First-principles data

Within r2SCAN+DMFT at 600 K, paramagnetic, SrMoO3 in C2/c (double counting: following, bands: r2scan, kelvin: 600) is found to have a paramagnetic DMFT band gap of 0.0 eV, a largest long-time local moment (z component, paramagnetic DMFT) of 0.53 μ_B and a maximum root-mean-square z component of the instantaneous local moment in DMFT of 1.70 μ_B.